Computed values

Calculations on a tetragonal BaTiO3(001) film (space group P4mm) between two short-circuited RuO2-terminated SrRuO3(001) electrodes (9 cation planes thick, ending in BaO, cubic perovskite SrRuO3 strained to fit the film, abrupt single-domain model, polarity named as it started, at the interface that the polarization points toward) with r2SCAN+rVV10 (remark: not checked against measurements; the film lost most of its polarization as it relaxed) yield a density of atomic contacts across the interface between film-side Ba and electrode-side Ru of 25.4 per nm², a minimum distance between Ba in the film and Ru in the electrode of 3.43 Å, a mean interfacial bond length between film Ba and electrode Ru of 3.43 Å, a density of atomic contacts across the interface between film-side Ba and electrode-side Sr of 6.4 per nm², a minimum distance between Ba in the film and Sr in the electrode of 3.94 Å and a mean interfacial bond length between film Ba and electrode Sr of 3.94 Å.